Formula  Symmetry  System  Functional  Remark  Result
Ag2PtF6  R-3, No. 148  -  PBEsol  -  elastic constant C33 19.26 GPa; elastic constant C44 6.29 GPa; Poisson's ratio (Hill average) 0.379; longitudinal speed of sound in a polycrystal 2.110 km/s
SrCaLa4In2N2  I4/mmm, No. 139  under uniaxial strain of +3.6% in the [110] direction  PBEsol  doubtful: the average over energy may be far from the value at the Fermi level itself, and can even change the other way  density of states within about 0.2 eV of the Fermi level 0.537 states/eV per atom
aluminum orthoniobate  F-43m, No. 216  -  LDA  -  volume 23.2 Å³/atom
ZrSn2S3Se3  P3m1, No. 156  -  rMS-RPBEl  doubtful: it includes the strain energy of another functional's geometry  energy of formation -0.67 eV/atom
WAgGa2  P4/mmm, No. 123  -  HSE06  doubtful  mean Fermi velocity 7.472 10⁵ m/s
BaS2O6  R3, No. 146  -  r2SCAN+D3(BJ)  -  lowest optical phonon at the zone centre (negative if imaginary) 64.97 cm⁻¹
LaCuGa2Al4  P4/mmm, No. 123  with the lattice vectors of LaAuGa2Al4  r2SCAN+SOC  -  density of states within about 0.2 eV of the Fermi level 0.237 states/eV per atom
Ti3NbPt2  P4/mmm, No. 123  -  GAM  -  volume 16.4 Å³/atom
B3N2As  C222  -  PBEsol  -  volume 8.2 Å³/atom
inverse perovskite barium lithium fluoride  -  -  LDA  doubtful: it includes the strain energy of another functional's geometry  energy of formation -3.74 eV/atom
Y2Au2Al  Cmmm  -  HSE06  -  volume 22.5 Å³/atom
ZrSn2Se6  C2/m, No. 12  with the lattice vectors of ZrSn2S6  rVV10  -  lowest optical phonon at the zone centre (negative if imaginary) 19.67 cm⁻¹